Calculated properties

We ran DFT-r2SCAN on La₃IrIn₅ intermetallic [P-62m] and found that its E_f is -0.7 eV atom⁻¹.
We ran r²SCAN+U on MgMn₄O₈ (magnesium manganese oxide) [Imm2] and found that its mean Mg Bader volume is 5.4 Å^3, its mean Mn Bader volume is 7.4 Å^3 and its mean O Bader volume is 13.6 Å^3.
We ran r²SCAN+rVV10 on B₂F₈Mg [C2/m] and found that its stiffness coefficient c44 is 13.7 GPa, its stiffness coefficient c55 is 20.2 GPa, its stiffness coefficient c66 is 7.8 GPa, its stiffness coefficient c15 is -8.7 GPa, its stiffness coefficient c25 is -3.7 GPa and its stiffness coefficient c35 is -2.6 GPa.
When SrPt₃Ga₆ intermetallic [P2₁/m] is calculated with DFT-r2SCAN, the Fermi-level density of states is 0.40 per eV per atom.